| Compound | Space group | Method | Mass per unit volume [g/cm³] | Energy relative to the most stable decomposition products [meV atom⁻¹] |
|---|---|---|---|---|
| Mo₇O(P₂O₇)₆ | Pm, #6 | r2SCAN+U | 3.35 | 36 |